First-principles data

BEEF-vdW predicts that V_O^0 (site 2 of 3) in Ruddlesden-Popper Mn2Sr3O7 (48-site supercell) (remark: not the ground state) has a total magnetization of the cell of 26 μB and a max. atomic spin moment ms of 3.192 μB. HSE predicts that P_C in 3R graphite (C) (1 of 50 replaced) (remark: doubtful) has a total magnetization of the cell of 0.000 μB and a max. atomic spin moment ms of 0.000 μB. r²SCAN+rVV10 predicts that Pt_Au in AuPO4 [No. 15] (1 of 6 replaced) has a total magnetization of the cell of 1 μB and a max. atomic spin moment ms of 0.497 μB. OFR2 gives V_Au^0 (site 2 of 2) in Au3Pd12Mn [No. 123] (32-site supercell) (remark: doubtful) a total magnetization of the cell of 9.957 μB.